{"formula": "Al₂Si₂S₃O₃", "sg": "P1", "xc": "HSE06 hybrid DFT", "remark": "doubtful: the cell and its end members may not have kept one structure", "formation energy referenced to the P3̄1m phases of AlSiO₃ and AlSiS₃ [meV per atom]": 119.1}